Relaxed structures from a DFT study of Pd2Si (P-62m); Fe2P-type structure, in shear on (11-20) along [0001]

They can include metastable forms, forms that only their symmetry keeps from distorting, and reference structures, such as a clean host or a free molecule. Many lattices were held, and may come from another functional.

The crystal (Pd2Si), relaxed in r2SCAN with its shear strain held at 1.4% and its other strains free:
{"group": "Cm", "cell": {"a": 6.478, "b": 11.217, "c": 3.498, "beta": 90.8}, "sites": [["Pd", "2a", 0.2352, 0.5, 0.9995], ["Pd", "2a", 0.3934, 0, 0.5002], ["Pd", "4b", 0.1324, 0.1324, 0.0003], ["Pd", "4b", 0.3033, 0.3033, 0.4999], ["Si", "2a", 0, 0, 0.5], ["Si", "4b", 0.5, 0.1667, 0]]}

The crystal (Pd2Si), relaxed in r2SCAN with its shear strain held at 3.5% and its other strains free:
{"group": "Cm", "cell": {"a": 6.493, "b": 11.215, "c": 3.495, "beta": 92.0}, "sites": [["Pd", "2a", 0.2354, 0.5, 0.9983], ["Pd", "2a", 0.3933, 0, 0.5008], ["Pd", "4b", 0.1325, 0.1325, 0.0008], ["Pd", "4b", 0.3032, 0.3034, 0.4997], ["Si", "2a", 0.0004, 0, 0.4999], ["Si", "4b", 0.4997, 0.1665, 0.0001]]}

The crystal (Pd2Si), relaxed in r2SCAN with its shear strain held at 7% and its other strains free:
{"group": "Cm", "cell": {"a": 6.547, "b": 11.206, "c": 3.485, "beta": 93.97}, "sites": [["Pd", "2a", 0.2359, 0.5, 0.9961], ["Pd", "2a", 0.393, 0, 0.5019], ["Pd", "4b", 0.1328, 0.1327, 0.0012], ["Pd", "4b", 0.3033, 0.3035, 0.4994], ["Si", "2a", 0.0012, 0, 0.4991], ["Si", "4b", 0.4988, 0.1661, 0.0008]]}

The crystal (Pd2Si), relaxed in r2SCAN with its shear strain held at 10.5% and its other strains free:
{"group": "Cm", "cell": {"a": 6.697, "b": 11.076, "c": 3.477, "beta": 95.83}, "sites": [["Pd", "2a", 0.234, 0.5, 0.9872], ["Pd", "2a", 0.3903, 0, 0.5039], ["Pd", "4b", 0.1313, 0.1329, 0.9974], ["Pd", "4b", 0.3121, 0.3007, 0.4905], ["Si", "2a", 0.5, 0.5, 0.4912], ["Si", "4b", 0.4945, 0.1649, 0.0209]]}

The crystal (Pd2Si), relaxed in r2SCAN with its shear strain held at 8.75% and its other strains free:
{"group": "Cm", "cell": {"a": 6.615, "b": 11.143, "c": 3.483, "beta": 94.91}, "sites": [["Pd", "2a", 0.235, 0.5, 0.9921], ["Pd", "2a", 0.3919, 0, 0.5023], ["Pd", "4b", 0.1321, 0.1328, 0.9994], ["Pd", "4b", 0.3074, 0.3021, 0.4955], ["Si", "2a", 0.0006, 0, 0.4955], ["Si", "4b", 0.4967, 0.1656, 0.0102]]}

The crystal (Pd2Si), relaxed in r2SCAN with its shear strain held at 14% and its other strains free:
{"group": "Cm", "cell": {"a": 6.852, "b": 11.004, "c": 3.455, "beta": 97.6}, "sites": [["Pd", "2a", 0.2333, 0.5, 0.9801], ["Pd", "2a", 0.3879, 0, 0.5092], ["Pd", "4b", 0.1309, 0.1332, 0.9956], ["Pd", "4b", 0.3161, 0.2996, 0.4863], ["Si", "2a", 0.0003, 0, 0.4839], ["Si", "4b", 0.4922, 0.1638, 0.0315]]}

The crystal (Pd2Si), relaxed in r2SCAN with its shear strain held at 17.5% and its other strains free:
{"group": "Cm", "cell": {"a": 6.973, "b": 10.592, "c": 3.581, "beta": 99.35}, "sites": [["Pd", "2a", 0.2401, 0.5, 0.9592], ["Pd", "2a", 0.3806, 0, 0.5253], ["Pd", "4b", 0.1284, 0.1338, 0.9902], ["Pd", "4b", 0.3202, 0.296, 0.4819], ["Si", "2a", 0.0026, 0, 0.4697], ["Si", "4b", 0.4897, 0.1586, 0.0508]]}

The crystal (Pd2Si), relaxed in r2SCAN with its shear strain held at 12.25% and its other strains free:
{"group": "Cm", "cell": {"a": 6.773, "b": 11.033, "c": 3.469, "beta": 96.73}, "sites": [["Pd", "2a", 0.2335, 0.5, 0.984], ["Pd", "2a", 0.3893, 0, 0.5056], ["Pd", "4b", 0.131, 0.133, 0.9964], ["Pd", "4b", 0.3145, 0.2999, 0.4881], ["Si", "2a", 0.5, 0.5, 0.4876], ["Si", "4b", 0.4931, 0.1643, 0.0269]]}

The crystal (Pd2Si), relaxed in r2SCAN with its shear strain held at 16.63% and its other strains free:
{"group": "Cm", "cell": {"a": 6.952, "b": 10.734, "c": 3.531, "beta": 98.91}, "sites": [["Pd", "2a", 0.2379, 0.5, 0.9653], ["Pd", "2a", 0.3831, 0, 0.5207], ["Pd", "4b", 0.1293, 0.1335, 0.992], ["Pd", "4b", 0.3191, 0.2972, 0.4833], ["Si", "2a", 0.0019, 0, 0.4735], ["Si", "4b", 0.4901, 0.1606, 0.0449]]}

The crystal (Pd2Si), relaxed in r2SCAN with its shear strain held at 16.19% and its other strains free:
{"group": "Cm", "cell": {"a": 6.979, "b": 10.944, "c": 3.436, "beta": 98.64}, "sites": [["Pd", "2a", 0.2327, 0.5, 0.9737], ["Pd", "2a", 0.386, 0, 0.5142], ["Pd", "4b", 0.1307, 0.1334, 0.9938], ["Pd", "4b", 0.3186, 0.2987, 0.4843], ["Si", "2a", 0.0005, 0, 0.4768], ["Si", "4b", 0.4911, 0.1631, 0.0396]]}

The crystal (Pd2Si), relaxed in r2SCAN with its shear strain held at 16.19% and its other strains free:
{"group": "Cm", "cell": {"a": 6.956, "b": 10.87, "c": 3.475, "beta": 98.67}, "sites": [["Pd", "2a", 0.2348, 0.5, 0.9712], ["Pd", "2a", 0.3852, 0, 0.5164], ["Pd", "4b", 0.1301, 0.1333, 0.9934], ["Pd", "4b", 0.3186, 0.2982, 0.484], ["Si", "2a", 0.001, 0, 0.4764], ["Si", "4b", 0.4908, 0.1623, 0.0406]]}

The crystal (Pd2Si), relaxed in r2SCAN with its shear strain held at 15.75% and its other strains free:
{"group": "Cm", "cell": {"a": 6.946, "b": 10.936, "c": 3.451, "beta": 98.44}, "sites": [["Pd", "2a", 0.2335, 0.5, 0.9744], ["Pd", "2a", 0.3863, 0, 0.5137], ["Pd", "4b", 0.1306, 0.1333, 0.994], ["Pd", "4b", 0.318, 0.2987, 0.4848], ["Si", "2a", 0.0007, 0, 0.4782], ["Si", "4b", 0.4913, 0.163, 0.038]]}

The crystal (Pd2Si), relaxed in r2SCAN with its shear strain held at 15.1% and its other strains free:
{"group": "Cm", "cell": {"a": 6.917, "b": 10.974, "c": 3.445, "beta": 98.13}, "sites": [["Pd", "2a", 0.2329, 0.5, 0.9774], ["Pd", "2a", 0.3872, 0, 0.5113], ["Pd", "4b", 0.1308, 0.1333, 0.9947], ["Pd", "4b", 0.3173, 0.2992, 0.4855], ["Si", "2a", 0.0004, 0, 0.4805], ["Si", "4b", 0.4916, 0.1635, 0.0352]]}

The crystal (Pd2Si), relaxed in PBEsol with its shear strain held at 1.4% and its other strains free:
{"group": "Cm", "cell": {"a": 6.47, "b": 11.203, "c": 3.448, "beta": 90.8}, "sites": [["Pd", "2a", 0.2347, 0.5, 0.9993], ["Pd", "2a", 0.3933, 0, 0.5], ["Pd", "4b", 0.1327, 0.1326, 0.0004], ["Pd", "4b", 0.3033, 0.3033, 0.5], ["Si", "2a", 0, 0, 0.5], ["Si", "4b", 0.5, 0.1667, 0]]}

The crystal (Pd2Si), relaxed in PBEsol with its shear strain held at 3.5% and its other strains free:
{"group": "Cm", "cell": {"a": 6.485, "b": 11.202, "c": 3.446, "beta": 92.0}, "sites": [["Pd", "2a", 0.235, 0.5, 0.9977], ["Pd", "2a", 0.3932, 0, 0.5002], ["Pd", "4b", 0.1328, 0.1328, 0.001], ["Pd", "4b", 0.3032, 0.3035, 0.5], ["Si", "2a", 0.0004, 0, 0.4999], ["Si", "4b", 0.4997, 0.1665, 0.0001]]}

The crystal (Pd2Si), relaxed in PBEsol with its shear strain held at 7% and its other strains free:
{"group": "Cm", "cell": {"a": 6.538, "b": 11.201, "c": 3.433, "beta": 93.97}, "sites": [["Pd", "2a", 0.2355, 0.5, 0.9951], ["Pd", "2a", 0.393, 0, 0.5005], ["Pd", "4b", 0.1332, 0.1331, 0.0019], ["Pd", "4b", 0.3031, 0.3038, 0.5001], ["Si", "2a", 0.0013, 0, 0.4993], ["Si", "4b", 0.4989, 0.1661, 0.0006]]}

The crystal (Pd2Si), relaxed in PBEsol with its shear strain held at 10.5% and its other strains free:
{"group": "Cm", "cell": {"a": 6.666, "b": 11.174, "c": 3.399, "beta": 95.85}, "sites": [["Pd", "2a", 0.2342, 0.5, 0.9884], ["Pd", "2a", 0.3907, 0, 0.5024], ["Pd", "4b", 0.1334, 0.1337, 0], ["Pd", "4b", 0.3069, 0.3033, 0.4963], ["Si", "2a", 0.0013, 0, 0.4942], ["Si", "4b", 0.4966, 0.1655, 0.0113]]}

The crystal (Pd2Si), relaxed in PBEsol with its shear strain held at 14% and its other strains free:
{"group": "Cm", "cell": {"a": 6.889, "b": 11.153, "c": 3.321, "beta": 97.55}, "sites": [["Pd", "2a", 0.2303, 0.5, 0.9788], ["Pd", "2a", 0.3875, 0, 0.5061], ["Pd", "4b", 0.1339, 0.1347, 0.9966], ["Pd", "4b", 0.3131, 0.3026, 0.4908], ["Si", "2a", 0.5, 0.5, 0.4842], ["Si", "4b", 0.4941, 0.1647, 0.028]]}

The crystal (Pd2Si), relaxed in PBEsol with its shear strain held at 17.5% and its other strains free:
{"group": "Cm", "cell": {"a": 7.483, "b": 11.336, "c": 3.006, "beta": 98.7}, "sites": [["Pd", "2a", 0.2075, 0.5, 0.984], ["Pd", "2a", 0.3865, 0, 0.4918], ["Pd", "4b", 0.1384, 0.1361, 0.9894], ["Pd", "4b", 0.3228, 0.3043, 0.4916], ["Si", "2a", 0.4877, 0.5, 0.4587], ["Si", "4b", 0.4979, 0.1672, 0.0518]]}

The crystal (Pd2Si), relaxed in PBEsol with its shear strain held at 12.25% and its other strains free:
{"group": "Cm", "cell": {"a": 6.764, "b": 11.145, "c": 3.373, "beta": 96.73}, "sites": [["Pd", "2a", 0.2329, 0.5, 0.9837], ["Pd", "2a", 0.3894, 0, 0.5034], ["Pd", "4b", 0.1334, 0.1341, 0.9983], ["Pd", "4b", 0.31, 0.3027, 0.4935], ["Si", "2a", 0.0009, 0, 0.4898], ["Si", "4b", 0.495, 0.165, 0.0197]]}

The crystal (Pd2Si), relaxed in PBEsol with its shear strain held at 16.63% and its other strains free:
{"group": "Cm", "cell": {"a": 7.216, "b": 11.36, "c": 3.115, "beta": 98.57}, "sites": [["Pd", "2a", 0.2182, 0.5, 0.9783], ["Pd", "2a", 0.3857, 0, 0.5008], ["Pd", "4b", 0.1376, 0.1368, 0.9935], ["Pd", "4b", 0.318, 0.3047, 0.4901], ["Si", "2a", 0.4959, 0.5, 0.4729], ["Si", "4b", 0.4945, 0.166, 0.0404]]}

The crystal (Pd2Si), relaxed in PBEsol with its shear strain held at 15.75% and its other strains free:
{"group": "Cm", "cell": {"a": 7.042, "b": 11.244, "c": 3.23, "beta": 98.32}, "sites": [["Pd", "2a", 0.2255, 0.5, 0.9768], ["Pd", "2a", 0.3864, 0, 0.5051], ["Pd", "4b", 0.1357, 0.1358, 0.995], ["Pd", "4b", 0.3152, 0.3037, 0.49], ["Si", "2a", 0.499, 0.5, 0.4787], ["Si", "4b", 0.4937, 0.1651, 0.0347]]}

The crystal (Pd2Si), relaxed in RPBE with its shear strain held at 1.4% and its other strains free:
{"group": "Cm", "cell": {"a": 6.571, "b": 11.379, "c": 3.543, "beta": 90.8}, "sites": [["Pd", "2a", 0.2352, 0.5, 0.9997], ["Pd", "2a", 0.3938, 0, 0.5002], ["Pd", "4b", 0.1325, 0.1324, 0.0002], ["Pd", "4b", 0.3031, 0.3031, 0.4999], ["Si", "2a", 0, 0, 0.5], ["Si", "4b", 0.5, 0.1667, 0]]}

The crystal (Pd2Si), relaxed in RPBE with its shear strain held at 3.5% and its other strains free:
{"group": "Cm", "cell": {"a": 6.587, "b": 11.377, "c": 3.54, "beta": 92.0}, "sites": [["Pd", "2a", 0.2354, 0.5, 0.9987], ["Pd", "2a", 0.3937, 0, 0.5009], ["Pd", "4b", 0.1326, 0.1325, 0.0005], ["Pd", "4b", 0.303, 0.3032, 0.4996], ["Si", "2a", 0.0004, 0, 0.4999], ["Si", "4b", 0.4997, 0.1665, 0.0001]]}

The crystal (Pd2Si), relaxed in RPBE with its shear strain held at 7% and its other strains free:
{"group": "Cm", "cell": {"a": 6.641, "b": 11.372, "c": 3.529, "beta": 93.97}, "sites": [["Pd", "2a", 0.2359, 0.5, 0.9969], ["Pd", "2a", 0.3934, 0, 0.502], ["Pd", "4b", 0.1329, 0.1327, 0.0009], ["Pd", "4b", 0.303, 0.3033, 0.4994], ["Si", "2a", 0.0012, 0, 0.4992], ["Si", "4b", 0.4989, 0.1662, 0.0007]]}

The crystal (Pd2Si), relaxed in RPBE with its shear strain held at 10.5% and its other strains free:
{"group": "Cm", "cell": {"a": 6.785, "b": 11.262, "c": 3.516, "beta": 95.84}, "sites": [["Pd", "2a", 0.2339, 0.5, 0.9899], ["Pd", "2a", 0.3915, 0, 0.5025], ["Pd", "4b", 0.1317, 0.1329, 0.9972], ["Pd", "4b", 0.3104, 0.301, 0.4921], ["Si", "2a", 0.0005, 0, 0.4919], ["Si", "4b", 0.495, 0.1652, 0.0186]]}

The crystal (Pd2Si), relaxed in RPBE with its shear strain held at 8.75% and its other strains free:
{"group": "Cm", "cell": {"a": 6.711, "b": 11.312, "c": 3.524, "beta": 94.91}, "sites": [["Pd", "2a", 0.2348, 0.5, 0.9933], ["Pd", "2a", 0.3925, 0, 0.5019], ["Pd", "4b", 0.1322, 0.1328, 0.9989], ["Pd", "4b", 0.307, 0.302, 0.4955], ["Si", "2a", 0.0007, 0, 0.4954], ["Si", "4b", 0.4968, 0.1657, 0.0103]]}

The crystal (Pd2Si), relaxed in RPBE with its shear strain held at 14% and its other strains free:
{"group": "Cm", "cell": {"a": 6.954, "b": 11.201, "c": 3.486, "beta": 97.6}, "sites": [["Pd", "2a", 0.2326, 0.5, 0.9832], ["Pd", "2a", 0.3892, 0, 0.5075], ["Pd", "4b", 0.1314, 0.1332, 0.9948], ["Pd", "4b", 0.3148, 0.2999, 0.4873], ["Si", "2a", 0.0007, 0, 0.484], ["Si", "4b", 0.4926, 0.1642, 0.0305]]}

The crystal (Pd2Si), relaxed in RPBE with its shear strain held at 17.5% and its other strains free:
{"group": "Cm", "cell": {"a": 7.186, "b": 11.113, "c": 3.437, "beta": 99.21}, "sites": [["Pd", "2a", 0.2307, 0.5, 0.9726], ["Pd", "2a", 0.3863, 0, 0.5156], ["Pd", "4b", 0.131, 0.1333, 0.9921], ["Pd", "4b", 0.3192, 0.2986, 0.4843], ["Si", "2a", 0.5, 0.5, 0.4713], ["Si", "4b", 0.4914, 0.1633, 0.0438]]}

The crystal (Pd2Si), relaxed in RPBE with its shear strain held at 15.75% and its other strains free:
{"group": "Cm", "cell": {"a": 7.066, "b": 11.155, "c": 3.463, "beta": 98.42}, "sites": [["Pd", "2a", 0.2316, 0.5, 0.9783], ["Pd", "2a", 0.3878, 0, 0.5111], ["Pd", "4b", 0.1311, 0.1333, 0.9935], ["Pd", "4b", 0.3172, 0.2992, 0.4855], ["Si", "2a", 0.0003, 0, 0.4782], ["Si", "4b", 0.4918, 0.1637, 0.0373]]}

The crystal (Pd2Si), relaxed in RPBE with its shear strain held at 21% and its other strains free:
{"group": "Cm", "cell": {"a": 7.205, "b": 10.581, "c": 3.66, "beta": 101.04}, "sites": [["Pd", "2a", 0.241, 0.5, 0.9501], ["Pd", "2a", 0.3778, 0, 0.5354], ["Pd", "4b", 0.1287, 0.1339, 0.9854], ["Pd", "4b", 0.3209, 0.2952, 0.4812], ["Si", "2a", 0.0037, 0, 0.4584], ["Si", "4b", 0.4892, 0.1568, 0.0614]]}

The crystal (Pd2Si), relaxed in RPBE with its shear strain held at 19.25% and its other strains free:
{"group": "Cm", "cell": {"a": 7.148, "b": 10.659, "c": 3.643, "beta": 100.19}, "sites": [["Pd", "2a", 0.2401, 0.5, 0.9556], ["Pd", "2a", 0.3793, 0, 0.5306], ["Pd", "4b", 0.1283, 0.1338, 0.9884], ["Pd", "4b", 0.3214, 0.2953, 0.4815], ["Si", "2a", 0.0031, 0, 0.4646], ["Si", "4b", 0.4891, 0.1577, 0.0548]]}

The crystal (Pd2Si), relaxed in RPBE with its shear strain held at 18.37% and its other strains free:
{"group": "Cm", "cell": {"a": 7.118, "b": 10.721, "c": 3.626, "beta": 99.76}, "sites": [["Pd", "2a", 0.2393, 0.5, 0.9593], ["Pd", "2a", 0.3806, 0, 0.5276], ["Pd", "4b", 0.1284, 0.1337, 0.9896], ["Pd", "4b", 0.3211, 0.2956, 0.4821], ["Si", "2a", 0.0027, 0, 0.4676], ["Si", "4b", 0.4892, 0.1586, 0.051]]}

The crystal (Pd2Si), relaxed in RPBE with its shear strain held at 17.5% and its other strains free:
{"group": "Cm", "cell": {"a": 7.114, "b": 10.928, "c": 3.541, "beta": 99.3}, "sites": [["Pd", "2a", 0.2361, 0.5, 0.9661], ["Pd", "2a", 0.3838, 0, 0.5219], ["Pd", "4b", 0.1294, 0.1333, 0.9916], ["Pd", "4b", 0.3195, 0.2972, 0.4828], ["Si", "2a", 0.0015, 0, 0.4716], ["Si", "4b", 0.4903, 0.1612, 0.0458]]}

The crystal (Pd2Si), relaxed in RPBE with its shear strain held at 17.06% and its other strains free:
{"group": "Cm", "cell": {"a": 7.158, "b": 11.14, "c": 3.438, "beta": 99.01}, "sites": [["Pd", "2a", 0.2306, 0.5, 0.9748], ["Pd", "2a", 0.3865, 0, 0.5147], ["Pd", "4b", 0.1312, 0.1334, 0.9927], ["Pd", "4b", 0.3188, 0.2989, 0.4841], ["Si", "2a", 0.0002, 0, 0.4737], ["Si", "4b", 0.4914, 0.1634, 0.0415]]}

The crystal (Pd2Si), relaxed in RPBE with its shear strain held at 16.63% and its other strains free:
{"group": "Cm", "cell": {"a": 7.13, "b": 11.155, "c": 3.441, "beta": 98.81}, "sites": [["Pd", "2a", 0.2308, 0.5, 0.9761], ["Pd", "2a", 0.387, 0, 0.5132], ["Pd", "4b", 0.1312, 0.1334, 0.9929], ["Pd", "4b", 0.3182, 0.299, 0.4846], ["Si", "2a", 0.0001, 0, 0.4752], ["Si", "4b", 0.4916, 0.1636, 0.0402]]}
